Na2CuSnCl6 [R3] | PET-MAD-S 1.6 (machine-learned potential) | c44 11.76 GPa | Poisson's ratio (Voigt–Reuss–Hill average) 0.351 | polycrystalline longitudinal sound velocity 4.030 km/s | transverse elastic wave velocity in the polycrystal 1.932 km/s | θD from elastic constants 224.4 K
KInO2 [P63/mmc] | PBE0 | c33 173.9 GPa | c44 36.96 GPa | Poisson's ratio (Voigt–Reuss–Hill average) 0.278 | polycrystalline longitudinal sound velocity 5.623 km/s | transverse elastic wave velocity in the polycrystal 3.117 km/s | θD from elastic constants 424.4 K
ScIn2AlO6 [C2/m] | HSE12s | calculated band gap Eg 3.6 eV
tetragonal FeSi2 [P4/mmm, no. 123] | DFT (LDA) | density of states within about 0.2 eV of the Fermi energy 0.389 states/eV per atom | average vF 2.410 10⁵ m/s
monoclinic Cu2In2SeSTe2 [C2, no. 5] | DFT-r2SCAN (remark: doubtful: the gap is so narrow that the bands may be inverted) | conduction-band effective mass 0.04 m_e
tetragonal LaRh2Zn2B [P4/mmm, no. 123] | DFT-PBEsol | basal-plane resistivity scaling figure of merit (ρ0λ) 28.71 10⁻¹⁶ Ω m² | ρ × λ parallel to the c axis 20.20 10⁻¹⁶ Ω m² | Poisson's ratio (Voigt–Reuss–Hill average) 0.250 | polycrystalline longitudinal sound velocity 5.466 km/s | transverse elastic wave velocity in the polycrystal 3.156 km/s | θD from elastic constants 414.0 K
tetragonal Al5PSb4 [I-4, no. 82], -2.4% isotropic strain within the (001) plane | DFT-PBEsol | strain energy 9.127 meV/atom | direction-averaged in-plane stress σip (positive for tension) -2.273 GPa
trigonal BaSr2S3 [P-3m1, no. 164] | HSE06+BSE | BSE refractive index at 589 nm 2.387
trigonal MgZn2As2 [P-3m1, no. 164], in the MgZn2P2 lattice | GW (G₀W₀@HSE06) | calculated direct gap Eg,dir 2.099 eV
Cd5S4Se [R3m] | mBEEF | mean atomic volume 26 A^3/atom
orthorhombic Ta5Pb [Cmmm, no. 65] | DFT-r2SCAN | density of states within about 0.2 eV of the Fermi energy 0.645 states/eV per atom
trigonal BaPbWO6 [P312, no. 149], at 4 gigapascals | DFT-r2SCAN (remark: without LO-TO splitting) | highest Γ-point phonon frequency 782 cm⁻¹